{"formula": "CuInAl₄S₈", "sg": "#160", "xc": "DFT-r2SCAN", "remark": "signs depend on the cell's orientation", "piezoelectric strain coefficient (d15) [pC/N]": -0.6, "piezoelectric strain coefficient (d22) [pC/N]": 0.5, "piezoelectric strain coefficient (d31) [pC/N]": -0.1, "piezoelectric strain coefficient (d33) [pC/N]": 0.7}
{"formula": "lutetium metaphosphate", "sg": "#9", "xc": "DFT-r2SCAN", "remark": "signs depend on the cell's orientation", "piezoelectric strain coefficient (d31) [pC/N]": -0.5, "piezoelectric strain coefficient (d32) [pC/N]": 1.4, "piezoelectric strain coefficient (d33) [pC/N]": -1.8, "piezoelectric strain coefficient (d35) [pC/N]": -2.7}
{"formula": "BaAg₂GeSeS₃", "sg": "#1", "xc": "r2SCAN+rVV10 and r2SCAN", "remark": "signs depend on the cell's orientation", "piezoelectric strain coefficient (d31) [pC/N]": 4.1, "piezoelectric strain coefficient (d32) [pC/N]": -2.0, "piezoelectric strain coefficient (d33) [pC/N]": -1.7, "piezoelectric strain coefficient (d34) [pC/N]": 0.0, "piezoelectric strain coefficient (d35) [pC/N]": 3.9, "piezoelectric strain coefficient (d36) [pC/N]": 5.0}
{"formula": "Ba₂Cu₂SeSF₂", "sg": "#99", "xc": "DFT-r2SCAN", "remark": "signs depend on the cell's orientation", "piezoelectric strain coefficient (d15) [pC/N]": 2.3, "piezoelectric strain coefficient (d31) [pC/N]": 0.5, "piezoelectric strain coefficient (d33) [pC/N]": 0.1}
{"formula": "chalcopyrite silver indium sulfide", "sg": "#122", "xc": "DFT-r2SCAN", "remark": "signs depend on the cell's orientation", "piezoelectric strain coefficient (d14) [pC/N]": 16.8, "piezoelectric strain coefficient (d36) [pC/N]": 12.0}
{"formula": "BaLaGaO₄", "sg": "#19", "xc": "DFT-r2SCAN", "remark": "signs depend on the cell's orientation", "piezoelectric strain coefficient (d14) [pC/N]": 0.0, "piezoelectric strain coefficient (d25) [pC/N]": -1.1, "piezoelectric strain coefficient (d36) [pC/N]": 2.6}
{"formula": "tungsten diselenide", "sg": "#187", "xc": "r2SCAN+rVV10 and r2SCAN", "remark": "signs depend on the cell's orientation", "piezoelectric strain coefficient (d22) [pC/N]": 1.1}
{"formula": "BaVOF₄", "sg": "#43", "xc": "r2SCAN+U and HSE06", "remark": "signs depend on the cell's orientation", "piezoelectric strain coefficient (d15) [pC/N]": 12.6, "piezoelectric strain coefficient (d24) [pC/N]": -9.7, "piezoelectric strain coefficient (d31) [pC/N]": 3.6, "piezoelectric strain coefficient (d32) [pC/N]": -5.2, "piezoelectric strain coefficient (d33) [pC/N]": 7.6}
{"formula": "Y3Si6N11", "sg": "P4bm", "xc": "DFT-r2SCAN", "remark": "signs depend on the cell's orientation", "piezoelectric strain coefficient (d15) [pC/N]": -8.8, "piezoelectric strain coefficient (d31) [pC/N]": -0.6, "piezoelectric strain coefficient (d33) [pC/N]": -4.3}
{"formula": "InGa2As3", "sg": "Cc", "xc": "r2SCAN+rVV10 and r2SCAN", "remark": "signs depend on the cell's orientation", "piezoelectric strain coefficient (d31) [pC/N]": -0.8, "piezoelectric strain coefficient (d32) [pC/N]": -0.9, "piezoelectric strain coefficient (d33) [pC/N]": 1.7, "piezoelectric strain coefficient (d35) [pC/N]": -0.1}
{"formula": "CuGa₅Te₈", "sg": "#5", "xc": "r2SCAN+rVV10 and r2SCAN", "remark": "signs depend on the cell's orientation", "piezoelectric strain coefficient (d14) [pC/N]": 1.1, "piezoelectric strain coefficient (d16) [pC/N]": -0.3, "piezoelectric strain coefficient (d21) [pC/N]": -1.1, "piezoelectric strain coefficient (d22) [pC/N]": 0.4, "piezoelectric strain coefficient (d23) [pC/N]": 0.8, "piezoelectric strain coefficient (d25) [pC/N]": 1.0}
{"formula": "HgCd₃S₄", "sg": "#31", "xc": "r2SCAN+rVV10 and r2SCAN", "remark": "signs depend on the cell's orientation", "piezoelectric strain coefficient (d15) [pC/N]": -19.7, "piezoelectric strain coefficient (d24) [pC/N]": -19.4, "piezoelectric strain coefficient (d31) [pC/N]": -6.4, "piezoelectric strain coefficient (d32) [pC/N]": -6.5, "piezoelectric strain coefficient (d33) [pC/N]": 12.3}
{"formula": "Ca₄Hf₄O₁₁", "sg": "#6", "xc": "DFT-r2SCAN", "remark": "signs depend on the cell's orientation", "piezoelectric strain coefficient (d11) [pC/N]": -4.4, "piezoelectric strain coefficient (d12) [pC/N]": 1.7, "piezoelectric strain coefficient (d13) [pC/N]": 0.2, "piezoelectric strain coefficient (d15) [pC/N]": 0.5, "piezoelectric strain coefficient (d24) [pC/N]": -4.1, "piezoelectric strain coefficient (d26) [pC/N]": -1.2}
{"formula": "Cs₂LiAsO₄", "sg": "#36", "xc": "DFT-r2SCAN", "remark": "signs depend on the cell's orientation", "piezoelectric strain coefficient (d15) [pC/N]": 2.2, "piezoelectric strain coefficient (d24) [pC/N]": 6.8, "piezoelectric strain coefficient (d31) [pC/N]": 0.2, "piezoelectric strain coefficient (d32) [pC/N]": 0.5, "piezoelectric strain coefficient (d33) [pC/N]": -0.2}
{"formula": "Cu₃NbTe₃Se", "sg": "#160", "xc": "r2SCAN+rVV10 and r2SCAN", "remark": "signs depend on the cell's orientation", "piezoelectric strain coefficient (d15) [pC/N]": 3.4, "piezoelectric strain coefficient (d22) [pC/N]": 1.3, "piezoelectric strain coefficient (d31) [pC/N]": 0.8, "piezoelectric strain coefficient (d33) [pC/N]": -3.3}
{"formula": "calcium lanthanum sulfide", "sg": "#122", "xc": "DFT-r2SCAN", "remark": "signs depend on the cell's orientation", "piezoelectric strain coefficient (d14) [pC/N]": -11.3, "piezoelectric strain coefficient (d36) [pC/N]": -15.0}
{"formula": "MgHgCd₂S₄", "sg": "#121", "xc": "r2SCAN+rVV10 and r2SCAN", "remark": "signs depend on the cell's orientation", "piezoelectric strain coefficient (d14) [pC/N]": 16.0, "piezoelectric strain coefficient (d36) [pC/N]": 16.3}
{"formula": "NaGdMgWO₆", "sg": "#4", "xc": "r2SCAN and HSE06", "remark": "signs depend on the cell's orientation", "piezoelectric strain coefficient (d34) [pC/N]": 6.4, "piezoelectric strain coefficient (d36) [pC/N]": 0.1}
{"formula": "Na3Eu(CO3)3", "sg": "Ama2", "xc": "r2SCAN and HSE06", "remark": "signs depend on the cell's orientation", "piezoelectric strain coefficient (d15) [pC/N]": -3.7, "piezoelectric strain coefficient (d24) [pC/N]": -6.0, "piezoelectric strain coefficient (d31) [pC/N]": -1.8, "piezoelectric strain coefficient (d32) [pC/N]": -2.9, "piezoelectric strain coefficient (d33) [pC/N]": 3.3}
{"formula": "LaCuO₃", "sg": "#40", "xc": "DFT-r2SCAN", "remark": "signs depend on the cell's orientation", "piezoelectric strain coefficient (d15) [pC/N]": -7.0, "piezoelectric strain coefficient (d24) [pC/N]": -1.0, "piezoelectric strain coefficient (d31) [pC/N]": -0.3, "piezoelectric strain coefficient (d32) [pC/N]": -1.2, "piezoelectric strain coefficient (d33) [pC/N]": -0.8}
{"formula": "Ge5Si11", "sg": "P1", "xc": "DFT-r2SCAN", "remark": "signs depend on the cell's orientation", "piezoelectric strain coefficient (d11) [pC/N]": 0.0, "piezoelectric strain coefficient (d12) [pC/N]": 0.0, "piezoelectric strain coefficient (d13) [pC/N]": 0.0, "piezoelectric strain coefficient (d14) [pC/N]": 0.0, "piezoelectric strain coefficient (d15) [pC/N]": 0.0, "piezoelectric strain coefficient (d16) [pC/N]": 0.0}
{"formula": "BaAg2SiSe2S2", "sg": "C2", "xc": "r2SCAN+rVV10 and r2SCAN", "remark": "signs depend on the cell's orientation", "piezoelectric strain coefficient (d34) [pC/N]": -0.6, "piezoelectric strain coefficient (d36) [pC/N]": -11.6}
{"formula": "MgSc₂HfO₆", "sg": "#146", "xc": "DFT-r2SCAN", "remark": "signs depend on the cell's orientation", "piezoelectric strain coefficient (d11) [pC/N]": 0.2, "piezoelectric strain coefficient (d14) [pC/N]": 2.4, "piezoelectric strain coefficient (d15) [pC/N]": -0.3, "piezoelectric strain coefficient (d22) [pC/N]": 0.3, "piezoelectric strain coefficient (d31) [pC/N]": -0.2, "piezoelectric strain coefficient (d33) [pC/N]": -0.9}
{"formula": "B2AsP", "sg": "P-4m2", "xc": "DFT-r2SCAN", "remark": "signs depend on the cell's orientation", "piezoelectric strain coefficient (d15) [pC/N]": -0.9, "piezoelectric strain coefficient (d31) [pC/N]": -0.5}
{"formula": "ReTeS", "sg": "#216", "xc": "DFT-r2SCAN", "remark": "signs depend on the cell's orientation", "piezoelectric strain coefficient (d14) [pC/N]": -1.2}
{"formula": "cubic YOF", "sg": "F-43m", "xc": "DFT-r2SCAN", "remark": "signs depend on the cell's orientation", "piezoelectric strain coefficient (d14) [pC/N]": -14.7}
{"formula": "CrSnAsO₆", "sg": "#102", "xc": "r2SCAN+U and HSE06", "remark": "signs depend on the cell's orientation", "piezoelectric strain coefficient (d15) [pC/N]": 0.0, "piezoelectric strain coefficient (d31) [pC/N]": -0.2, "piezoelectric strain coefficient (d33) [pC/N]": 0.2}
{"formula": "CAs2O5", "sg": "P1", "xc": "r2SCAN+rVV10 and r2SCAN", "remark": "signs depend on the cell's orientation", "piezoelectric strain coefficient (d21) [pC/N]": -0.4, "piezoelectric strain coefficient (d22) [pC/N]": 17.1, "piezoelectric strain coefficient (d23) [pC/N]": -2.7, "piezoelectric strain coefficient (d24) [pC/N]": 10.9, "piezoelectric strain coefficient (d25) [pC/N]": -14.7, "piezoelectric strain coefficient (d26) [pC/N]": -29.0}
{"formula": "BaAg₂SnTeS₃", "sg": "#1", "xc": "r2SCAN+rVV10 and r2SCAN", "remark": "signs depend on the cell's orientation", "piezoelectric strain coefficient (d31) [pC/N]": 7.5, "piezoelectric strain coefficient (d32) [pC/N]": -8.5, "piezoelectric strain coefficient (d33) [pC/N]": 13.7, "piezoelectric strain coefficient (d34) [pC/N]": -4.7, "piezoelectric strain coefficient (d35) [pC/N]": 23.7, "piezoelectric strain coefficient (d36) [pC/N]": 38.3}
{"formula": "NiMnV₄O₁₂", "sg": "#5", "xc": "r2SCAN+U and HSE06", "remark": "signs depend on the cell's orientation", "piezoelectric strain coefficient (d34) [pC/N]": 3.0, "piezoelectric strain coefficient (d36) [pC/N]": -0.5}
{"formula": "LiGeBO₄", "sg": "#82", "xc": "DFT-r2SCAN", "remark": "signs depend on the cell's orientation", "piezoelectric strain coefficient (d14) [pC/N]": -3.1, "piezoelectric strain coefficient (d15) [pC/N]": 2.2, "piezoelectric strain coefficient (d31) [pC/N]": 1.1, "piezoelectric strain coefficient (d36) [pC/N]": -9.1}
{"formula": "beryllium sulfide", "sg": "#186", "xc": "DFT-r2SCAN", "remark": "signs depend on the cell's orientation", "piezoelectric strain coefficient (d15) [pC/N]": 2.1, "piezoelectric strain coefficient (d31) [pC/N]": 0.8, "piezoelectric strain coefficient (d33) [pC/N]": -1.6}